r²SCAN + dilute-defect thermodynamics gives Zr_Si–Si_i defect pair in ZrSi2 [Cmcm] (minimum-energy arrangement from the configurations searched) (remark: not checked against measurements) an effective (Arrhenius) formation energy at 300 °C (stoichiometric crystal) of 6.37 eV, an effective (Arrhenius) formation energy at 300 °C (0.2 at.% excess Si) of 7.47 eV and an effective (Arrhenius) formation energy at 300 °C (0.2 at.% excess Zr) of 4.17 eV. CCSD(T)//ωB97X-D3(BJ) predicts that the gas-phase dissociation MnO3Cl → MnO2Cl + O (remark: not checked against measurements; some of this molecule's thresholds have a large triples correction; a ground state's spin is unsure; spin-contaminated) has a bond dissociation energy at 0 K of 3.75 eV. rev-vdW-DF2 predicts that a substitutional I atom in the top layer of Rh(100) (I moves off-site on relaxation) (remark: this method missed its lab check on pure metals; metastable, as the impurity lies lower away from the site) has a substitution energy (I taken from gaseous HI minus ½ H2, Rh returned to solid Rh) of -1.83 eV and a segregation energy (from the like site 3.7 Å deep, negative if this site is favored) of -4.03 eV. transition-state theory on r²SCAN+rVV10 gives the reaction Cl* + H* → HCl(g) (recombinative desorption) at two bonded surface atoms (Ge-Cl and Sn-H) on Ge(110) surface with all other surface sites capped by H (cell cross-section 1.36 nm² parallel to the surface) (remark: this method missed its lab check on barriers) a log10 of the rate constant of crossing the barrier in s⁻¹ (300 °C) of -1.6, a log10 of the rate constant of crossing the barrier in s⁻¹ (400 °C) of 0.6 and a log10 of the rate constant of crossing the barrier in s⁻¹ (500 °C) of 2.3. transition-state theory on optB88-vdW//r²SCAN+rVV10 gives (cyclopentadienyl)tris(dimethylamido)hafnium adsorbed on a full inhibitor layer of aniline (bound by aniline → C6H6N* + ½ H2; 1.9 per nm²), less one molecule per cell, on bare Ru(0001) slab (cell footprint 1.57 nm²) (remark: not checked against measurements; with estimated vibrations) a Arrhenius activation energy of molecular desorption (250 °C) of 1.94 eV, a log10 of the rate constant of molecular desorption in s⁻¹ (150 °C) of 0.7, a log10 of the rate constant of molecular desorption in s⁻¹ (250 °C) of 5.2 and a log10 of the rate constant of molecular desorption in s⁻¹ (350 °C) of 8.2. DFT-r2SCAN predicts that an O atom (bonded to 4 Zn; 2.75 Å from the defect) at interstitial H (charge -1; as H on metal; nearest metals Zn at 1.7 Å, Zn at 1.8 Å, Zn at 2.7 Å, Zn at 3.1 Å and Zn at 3.2 Å) in amorphous 5:1:6 indium-gallium-zinc oxide (remark: not checked against measurements; a learned potential made the glass; usually not the lowest form at this charge; without the cell's charged background, about 0.2 eV higher per unit of positive charge; with the core hole its sign may differ) has an initial-state O 1s binding-energy shift (relative to its element's mean in the defect-free film) of 0.45 eV and an initial-state O 1s binding-energy shift (relative to the same atom without the defect) of -0.10 eV. r²SCAN+rVV10 predicts that HfO2 with the monoclinic P21/c structure, Sr acceptors on 3.12% of the cation sublattice, O-site vacancies (1.56%) providing charge compensation (on a (111) polar-phase template at +1% epitaxial strain, in its own energetically favored orientation, one Hf31SrO63 quasirandom configuration) has a density of 10.432 g/cm³ and an effective polar phonon frequency of 335 cm-1. LAK on r²SCAN geometries gives an O atom (bonded to 2 Ga and 1 Zn; to 1 In, 1 Ga and 1 Zn without the defect; 3.33 Å from the defect) at an O vacancy (charge +2; the missing O was bonded to 2 In, 1 Ga and 1 Zn; nearest metals Zn at 1.8 Å, Ga at 2.5 Å, In at 2.6 Å, In at 2.7 Å and Zn at 3.5 Å) in amorphous 4:2:3 indium-gallium-zinc oxide (remark: such values missed their lab check; a learned potential made the glass; the structure isn't a minimum in HSE06) a quadrupole coupling C_Q of ¹⁷O of 4.17 MHz. r²SCAN+rVV10//rev-vdW-DF2 gives the reaction Si2H6* → SiH3SiH2* + H* on Si-terminated tetragonal MoSi2(112) precovered with 19.4 Mo per nm² (1.24 nm² cell) (remark: not checked against measurements; the surface itself rearranges; the layer rearranges into a lower form than its reference; an adsorbed state may be short-lived; it may split as it lands; a pose with a barely broken bond is lower) a reaction energy (each species adsorbed separately) of -1.06 eV. optB88-vdW//rev-vdW-DF2 predicts that the reaction Al(C2H5)2F* → Al(C2H5)2* + F* on Al-terminated Al3Ta(110) (remark: this method puts whole depositions too far uphill) has a reaction energy (each species adsorbed separately) of 0.65 eV. ωB97M-V//ωB97X-D3(BJ) predicts that the gas-phase dissociation Co(CO)(NO)(NCMe)⁻ → Co(CO)(NO)⁻ + MeCN (NCMe: acetonitrile) (remark: not checked against measurements; spin-contaminated; the ion is at best metastable) has a dissociation energy at 0 K of -0.19 eV. rev-vdW-DF2 gives SiH3Cl_ads → SiH3_ads + Cl_ads on silicon-terminated TaSi2(10-12) (remark: this method missed its lab check; it probably has a faster way to split) an activation barrier from the adsorbed reactant of 0.25 eV and an energy of the transition state relative to the gas-phase reactant of -0.71 eV.